DFT results

Formula  Case  Theory  Minimum adsorbate–surface H–Ru distance [Å]
adsorbed H atom on PF3-precovered Ru(0001), PF3 precoverage 2.9 × 10¹⁴ cm⁻²  slab cell with a surface area of 1.02 nm²  rev-vdW-DF2  1.90